| Formula | Symmetry | System | Theory | Remark | Result |
|---|---|---|---|---|---|
| 4H-carborundum | - | magnesium at the carbon position, site 2a, first coordination shell 4 × Si, average site–Si distance 1.89 Å | HSE06 | a further charge may be stable | upper limit of the stable charge-state range 4 e; minimum stable charge state 0.00 e |
| 2H-tungsten(IV) selenide | - | arsenic at the selenium position | r²SCAN+rVV10 with HSE06 band edges | this method missed its lab check | upper limit of the stable charge-state range 0.00 e; minimum stable charge state -1 e |
| YAG (Y3Al5O12) | Ia-3d | Ga on Y's site | HSE06 | a charge may not be stable | upper limit of the stable charge-state range 3 e |
| 2H-tungsten(IV) sulfide | P6_3/mmc | interstitial ruthenium atom | DD-RSH-CAM | a lower state may be missing; a charge may not be stable; this method missed its lab check | upper limit of the stable charge-state range 2 e; minimum stable charge state -2 e |
| β-trisilicon tetranitride | P6_3/m | interstitial zinc atom | r²SCAN with HSE06 band edges | a lower state may be missing | upper limit of the stable charge-state range 2 e; minimum stable charge state -2 e |
| wurtzite beryllium monoxide | P6_3mc | titanium at the beryllium position | r²SCAN with HSE06 band edges | a further charge may be stable; this method missed its lab check | upper limit of the stable charge-state range 2 e; minimum stable charge state -4 e |
| hexagonal boron nitride | - | manganese at the boron position | DD-RSH-CAM | this method missed its lab check | upper limit of the stable charge-state range 1 e |
| monoclinic ZrO2 | P21/c | interstitial Mo | HSE06 | a lower state may be missing; a further charge may be stable; this method missed its lab check | upper limit of the stable charge-state range 6 e; minimum stable charge state 0.00 e |
| wurtzite zinc monoxide | - | hafnium at the zinc position | r²SCAN with HSE06 band edges | a further charge may be stable | upper limit of the stable charge-state range 2 e; minimum stable charge state 0.00 e |
| Si2ON2 | Cmc21 | B on Si's site | r²SCAN with HSE06 band edges | a further charge may be stable; this method missed its lab check | upper limit of the stable charge-state range 0.00 e; minimum stable charge state -1 e |
| rocksalt magnesium monoxide | - | nitrogen at the oxygen position | DD-RSH-CAM | the carriers may be the host's own; a charge may not be stable; a further charge may be stable; this method missed its lab check | upper limit of the stable charge-state range 3 e |
| alpha-aluminum(III) oxide | R-3c | interstitial potassium atom | HSE06 | a lower state may be missing; the carriers may be the host's own; a further charge may be stable; this method missed its lab check | upper limit of the stable charge-state range 1 e; minimum stable charge state 0.00 e |
| wurtzite indium mononitride | - | interstitial boron atom | r²SCAN with HSE06 band edges | a lower state may be missing; this method missed its lab check | upper limit of the stable charge-state range 3 e; minimum stable charge state 0.00 e |
| anatase titanium(IV) oxide | - | barium at the titanium position | HSE06 | a further charge may be stable | upper limit of the stable charge-state range 0.00 e; minimum stable charge state -2 e |
| zincblende GeSi | F-43m | barium at the germanium position | DD-RSH-CAM | a further charge may be stable | upper limit of the stable charge-state range 0.00 e |
| GaAl7N8 | Cm | bismuth at the gallium position, ordered phase of the alloy | r²SCAN with HSE06 band edges | - | upper limit of the stable charge-state range 2 e |
| zinc-blende AlP | F-43m | interstitial H | DD-RSH-CAM | this method missed its lab check | upper limit of the stable charge-state range 1 e; minimum stable charge state -1 e |
| 3R-moly disulfide | R3m | interstitial tungsten atom | HSE06 | a lower state may be missing; a further charge may be stable; this method missed its lab check | upper limit of the stable charge-state range 2 e; minimum stable charge state 0.00 e |
| Pb2ZrTiO6 | R3m | P on Ti's site | r²SCAN with HSE06 band edges | this method missed its lab check | upper limit of the stable charge-state range 1 e; minimum stable charge state -1 e |
| tetragonal barium metatitanate | - | phosphorus at the oxygen position, Wyckoff 1b site, 2-fold coordinated by Ti, mean neighbour distance 2.05 Å | r²SCAN with HSE06 band edges | the perfect host is probably unstable at 0 K; a further charge may be stable; this method missed its lab check | upper limit of the stable charge-state range 5 e; minimum stable charge state -1 e |
| zinc-blende GaAs | F-43m | interstitial P | HSE06 | a lower state may be missing; this method missed its lab check | upper limit of the stable charge-state range 1 e; minimum stable charge state -1 e |
| alpha-diarsenic triselenide | - | interstitial boron atom | r²SCAN+rVV10 with HSE06 band edges | a charge may not be stable; a lower state may be missing | upper limit of the stable charge-state range 3 e |
| GeSi3 | P-4m2 | boron at the germanium position, ordered phase of the alloy | DD-RSH-CAM | this method missed its lab check | upper limit of the stable charge-state range 0.00 e; minimum stable charge state -1 e |
| ordered inverse spinel dizinc stannate | P4_122 | silver at the tin position | HSE06 | - | upper limit of the stable charge-state range 1 e; minimum stable charge state -2 e |
| α-GeTe | R3m | K on Ge's site | HSE06 | this method missed its lab check | upper limit of the stable charge-state range 0.00 e; minimum stable charge state -1 e |
| IGZO | R3m | titanium at the indium position | HSE06 | a further charge may be stable; this method missed its lab check | upper limit of the stable charge-state range 1 e; minimum stable charge state 0.00 e |
| hexagonal gallium mononitride | - | interstitial ruthenium atom | HSE06 | a lower state may be missing; a further charge may be stable; this method missed its lab check | upper limit of the stable charge-state range 2 e; minimum stable charge state 0.00 e |
| Zn4SeS3 | P-43m | antimony at the selenium position, ordered phase of the alloy | DD-RSH-CAM | a further charge may be stable; this method missed its lab check | upper limit of the stable charge-state range 5 e; minimum stable charge state -1 e |
| hafnium zirconate | P-1 | fluorine at the oxygen position, ordered alloy, host site 2i (neighbors: 1 × Hf, 2 × Zr, 1 × O, ⟨d⟩ = 2.20 Å) | r²SCAN with HSE06 band edges | a further charge may be stable; this method missed its lab check | upper limit of the stable charge-state range 1 e; minimum stable charge state 0.00 e |
| AlSb | F-43m | Mn on Al's site | HSE06 | this method missed its lab check | upper limit of the stable charge-state range 0.00 e; minimum stable charge state -1 e |
| beta-gallium sesquioxide | C2/m | interstitial sodium atom | HSE06 | a lower state may be missing; this method missed its lab check | upper limit of the stable charge-state range 1 e; minimum stable charge state 0.00 e |
| ScAl7N8 | Cm | Zr on Sc's site, an ordered alloy | HSE06 | a further charge may be stable; this method missed its lab check | upper limit of the stable charge-state range 1 e; minimum stable charge state 0.00 e |